Within transition-state theory on r²SCAN+rVV10, the reaction [C4H10Si]* + Ru(tmm)(CO)3 → [C4H10Si]Ru(tmm)(CO)2* + CO (Ru(tmm)(CO)3 = tricarbonyl(trimethylenemethane)ruthenium) at a full inhibitor layer of butylsilane (bound by SiH3(nBu) → SiC4H10* + H2; 6.3 per nm²) on pristine Ru(0001) (1.57 nm² cell, gas at 10 Pa) (remark: not checked against measurements; from a constrained structure, not a true saddle; the reference layer relaxed to a lower form; with estimated vibrations) is found to have a log10 of the prefactor of the reaction from the adsorbed state in s⁻¹ (250 °C) of 12.5 and a log10 of the rate constant of the reaction from the adsorbed state in s⁻¹ (250 °C) of -79.0.
The reaction O-H* + InCp → O-In* + CpH (InCp = (cyclopentadienyl)indium) on a-HfO<sub>2</sub> with a surface OH coverage of 6.7 per nm² (1.19 nm² cell) was studied in HSE06-D3(BJ)//r²SCAN+rVV10 (remark: r2SCAN+rVV10 missed its lab check on barriers; one patch of a glass that a learned potential made), where its activation barrier (from the adsorbed state) equals 0.94 eV and its transition-state energy (relative to the separated reactants) equals -0.08 eV.
Within transition-state theory on r²SCAN+rVV10, the reaction Ru(chd)(CO)3 → Ru(chd)(CO)2* + CO* (Ru(chd)(CO)3 = tricarbonyl(1,3-cyclohexadiene)ruthenium) on pristine Cu(111) (0.88 nm² cell, gas at 10 Pa) (remark: this method missed its lab check on sticking probabilities; a lower, reacted state exists; the product can fall back, so it assumes a further step that takes 1 s) is found to have a log10 of the net rate per site in s⁻¹, ignoring competing reactions (250 °C) of 2.8, a log10 of the net rate per site in s⁻¹, ignoring competing reactions (350 °C) of 0.1 and a log10 of the net rate per site in s⁻¹, ignoring competing reactions (450 °C) of -1.9.
The reaction [C5H4N]* + Mo(cht)(CO)3 → [C5H4N]Mo(cht)(CO)2* + CO (Mo(cht)(CO)3 = tricarbonyl(cycloheptatriene)molybdenum) at a full inhibitor layer of pyridine (bound by pyridine → C5H4N* + ½ H2; 4.5 per nm²) on clean TiN(100) surface (1.78 nm² cell, gas at 10 Pa) was studied in transition-state theory on optB88-vdW//r²SCAN+rVV10 (remark: not checked against measurements; from a constrained structure, not a true saddle; its electronic state is in doubt; with estimated vibrations), where its log10 of the rate constant of the reaction from the adsorbed state in s⁻¹ (250 °C) equals -44.1.